DFT results

Calculations on a neutral Rh vacancy defect in RhCaGe2 in C2/m, #12 (32-atom simulation cell, with respect to the elemental phases) with r2SCAN yield a defect formation energy of 2.00 eV.
Calculations on a neutral B interstitial in CaLa2Si2 in P4/mbm (30-atom cell, from the pure elements) with r2SCAN yield a defect formation energy of 1.29 eV.